Computed values

MgBaNaGeN3 (C2/m, no. 12)
functional: Meep, on r2SCAN with the gap of HSE06
wire-grid extinction ratio at 193 nm: 36.7 dB
wire-grid transmittance at 193 nm: 24 %

NbTiDyCaO4N2 (Pc, no. 7)
functional: Meep, on r2SCAN with the gap of HSE06
wire-grid extinction ratio at 193 nm: 35.1 dB

Sc4NiN4 (I4/mmm, no. 139)
functional: Meep, on r2SCAN
wire-grid extinction ratio at 193 nm: 33.3 dB
wire-grid transmittance at 193 nm: 27 %

GaAl3Se6 (P3)
functional: Meep, on r2SCAN with the gap of HSE06
wire-grid extinction ratio at 193 nm: 34.4 dB
wire-grid transmittance at 193 nm: 25 %

Cd2Te3I2Br2 (P-3m1)
functional: Meep, on r2SCAN+D4 with the gap of HSE06
wire-grid extinction ratio at 193 nm: 32.6 dB
wire-grid transmittance at 193 nm: 28 %

Cu3GeS4 (I-42m, no. 121)
functional: Meep, on r2SCAN+rVV10
wire-grid extinction ratio at 193 nm: 32.2 dB
wire-grid transmittance at 193 nm: 27 %

Fe2CoTeSe2 (Pmmn, no. 59)
functional: Meep, on r2SCAN with the gap of HSE06
wire-grid extinction ratio at 193 nm: 51.3 dB
wire-grid transmittance at 193 nm: 28 %

AlGaCu2S4 (I-4, no. 82)
functional: Meep, on r2SCAN with the gap of HSE06
wire-grid extinction ratio at 193 nm: 35.6 dB
wire-grid transmittance at 193 nm: 22 %

As2O2Se (P1), gap: HSE06, wavelength: 193, period: 100, width: 30, height: 150
functional: an index that was given by hand
remark: with an index that was given by hand
wire-grid extinction ratio at 193 nm: 50.0 dB
wire-grid transmittance at 193 nm: 27 %
film's refractive index n at 193 nm: 2.24
film's extinction coefficient k at 193 nm: 1.19

layered perovskite calcium pyroniobate (P2_1, no. 4)
functional: Meep, on r2SCAN with the gap of HSE06
wire-grid extinction ratio at 193 nm: 37.1 dB
wire-grid transmittance at 193 nm: 21 %

schafarzikite-type zinc antimonite, gap: G0W0, wavelength: 193, period: 100, width: 30, height: 150
functional: Meep, on r2SCAN+rVV10 with the gap of G0W0 from r2SCAN
wire-grid extinction ratio at 193 nm: 39.9 dB
wire-grid transmittance at 193 nm: 26 %

WV4Ta2Ti3O20 (Cmmm, no. 65)
functional: Meep, on r2SCAN+U with the gap of HSE06
wire-grid extinction ratio at 193 nm: 46.2 dB
wire-grid transmittance at 193 nm: 27 %